With PBEsol, we obtain for As$_{3}$Ba$_{4}$O$_{14}$Sb (C2/m) (remark: doubtful) an average ε$_{∞}$ of 4.989 and a long-wavelength index of refraction (isotropic average) of 2.234. Calculations on Cd4Zn3S5Te2 (R3m) (+1% biaxial strain in the (0001) plane) with r²SCAN (remark: without LO-TO splitting) yield an ω$_{max}$(Γ) of 325 cm⁻¹. Calculations on OsPdSb (F$\bar{4}$3m) with HSE06 yield an E$_{f}$ of 0.2 eV/atom. Calculations on Heusler Co$_{2}$MnSb (Fm$\bar{3}$m) with HSE06 yield a lowest q = 0 optical phonon frequency ν$_{opt}$ (minus sign if imaginary) of 195.6 cm⁻¹. Calculations on BrClLuO$_{2}$Sc (Pmm2) with rVV10 (remark: doubtful) yield an effective mass of electrons of 2.46 m0. Calculations on wurtzite BP (P63mc) (-2% biaxial strain in the (0001) plane) with LDA yield a strain energy of 14.91 meV atom⁻¹ and an avg. in-plane stress (+ = tension) of -10.65 GPa. With TPSS, we obtain for MnNbO$_{7}$Sc$_{2}$ (Cm) (remark: doubtful: it includes the strain energy of another functional's geometry) an E$_{f}$ of -2.8 eV/atom. Calculations on Ag$_{2}$CdSe$_{2}$SiTe$_{2}$ (C2) with PBEsol0 yield a theoretical E$_{g}$ of 1.9 eV. With LDA, we obtain for Cu$_{3}$InPd$_{2}$ (P$\bar{6}$2m) a mean atomic volume of 14 Å^3/atom. With LDA, we obtain for In$_{2}$PSb (P$\bar{4}$m2) an E$_{f}$ of -0.1 eV/atom. Calculations on BaCu2In (Pmma) with r²SCAN yield a calculated density of 6.636 g/cm³, an avg. NN distance r$_{NN}$ of 2.732 angstrom, an a-axis lattice constant of 5.797 angstrom, a lattice parameter b of 4.042 angstrom, a lattice parameter c of 8.101 angstrom and an average distance from Ba to its 13 nearest neighbors of 3.573 angstrom. With r²SCAN, we obtain for CuPSiZr (P4/nmm) an electrical resistivity at 300 K of 16 micro-ohm cm.